With r²SCAN+U, we obtain for MnGaNbO₆ in P4₂nm a ΔE_f of -2.35 eV per atom. Calculations on CrIrO₄ in Cmmm with r²SCAN+U yield a ΔE_f of -1.59 eV per atom. With r²SCAN+rVV10, we obtain for C₂₂H₂₀B₂F₈N₄ in P-1 a ΔE_f of -0.61 eV per atom. Calculations on FeCuSb in P4/nmm with r2SCAN yield a ΔE_f of 0.04 eV per atom. With r²SCAN+rVV10, we obtain for C5H6ClN3 in P21/c a ΔE_f of -0.10 eV per atom. With r2SCAN, we obtain for MnZn₆ in R-3m a ΔE_f of -0.04 eV per atom. With r2SCAN, we obtain for Y₃Ir₂Si in Pnma a ΔE_f of -0.90 eV per atom. With r²SCAN+U, we obtain for NiFeTeO6 in P42nm a ΔE_f of -1.26 eV per atom. With r²SCAN+rVV10, we obtain for La₄BiPSe₂ in P2/m a ΔE_f of -1.91 eV per atom. With r²SCAN+rVV10, we obtain for SrIn₁₂Bi₆ in R-3 a ΔE_f of -0.06 eV per atom. Calculations on Pd6ZnSb in P4/mmm with r2SCAN yield a ΔE_f of -0.37 eV per atom. With r2SCAN, we obtain for La₂Pd₄GaSn in P-3m1 a ΔE_f of -0.86 eV per atom. With r2SCAN, we obtain for Sc₂Pt₄GaSn in Amm2 a ΔE_f of -1.02 eV per atom. With r2SCAN, we obtain for HfCo2Cu in P4/mmm a ΔE_f of -0.09 eV per atom. Calculations on Y₅GaTe₅ in C2/m with r²SCAN+rVV10 yield a ΔE_f of -1.50 eV per atom. With r2SCAN, we obtain for Cu4In in I4/m a ΔE_f of 0.01 eV per atom. With r2SCAN, we obtain for Hf₄C₂O in C2/m a ΔE_f of -1.41 eV per atom. With r2SCAN, we obtain for In6PuO12 in R-3 a ΔE_f of -1.96 eV per atom. With r2SCAN, we obtain for Cu₃Ag in R-3m a ΔE_f of 0.12 eV per atom. With r2SCAN, we obtain for Pt₆CuSn in P4/mmm a ΔE_f of -0.23 eV per atom. Calculations on C₁₀H₁₆N₆NiO₆ in P2₁/c with r²SCAN+rVV10 yield a ΔE_f of -0.24 eV per atom. With r2SCAN, we obtain for MnRh₃As₄ in Pm a ΔE_f of -0.48 eV per atom. With r2SCAN, we obtain for AgTeF₆ in P-31c a ΔE_f of -1.86 eV per atom. With r2SCAN, we obtain for Hf₂Co₅B₄ in Fmmm a ΔE_f of -0.47 eV per atom.